First-principles data

ErMgAu [P-62m] by r²SCAN (remark: 4f moments left out) → magnetic moment 0.00 μB/atom
Na7Cu2Ag2TlAs4 [P1] by r²SCAN+rVV10 → magnetic moment 0.00 μB/atom
SbB5As4O20 [I-4] by r²SCAN → magnetic moment 0.00 μB/atom
BaSrSn2Se4 [P2] by r²SCAN+rVV10 → magnetic moment 0.00 μB/atom